Computed values

IrSCl₃ in P2₁, No. 4 by r2SCAN+rVV10 → calculated band gap E_g 2.18 eV
Tl₂GeS₃ in P1̄, No. 2 by an optimally tuned hybrid with spin-orbit coupling → calculated band gap E_g 2.37 eV [experimental value: band gap 2.3 eV]
SbIBr₂Cl₈ in P1̄, No. 2 by r2SCAN+D4 → calculated band gap E_g 1.73 eV
Th₂N₂Se in P3̄m1, No. 164 by DFT-HSE06 → calculated band gap E_g 2.34 eV
HgPdF4 in I4/mcm by DFT-HSE06 → calculated band gap E_g 2.28 eV
Rb₂AgRhI₆ in Fm3̄m, No. 225 by DFT-HSE06 → calculated band gap E_g 0.59 eV
NaCaP in F4̄3m, No. 216 by DFT-HSE06 → calculated band gap E_g 2.58 eV
La3NbS6 in R-3c, no spin by r2SCAN+rVV10 → calculated band gap E_g 0.00 eV